Simulation summary

r2SCAN molecular dynamics predicts that one impact of a neutral 25 eV Ne atom on single free-standing layer of hexagonal BN (incident along the normal, on a line that passes 0.71 Å from B at the top and 0.73 Å from N at the top, slab at 0 K) (remark: one trajectory, not a mean) has a Ne projectile depth at deepest penetration (from the topmost host atom, positive downward) of -0.73 Å, a minimum projectile–B separation during the impact of 1.20 Å, a minimum projectile–N separation during the impact of 1.45 Å, a largest kinetic energy acquired by a recoiling B atom of the target of 4.13 eV and a largest kinetic energy acquired by a recoiling N atom of the target of 9.58 eV.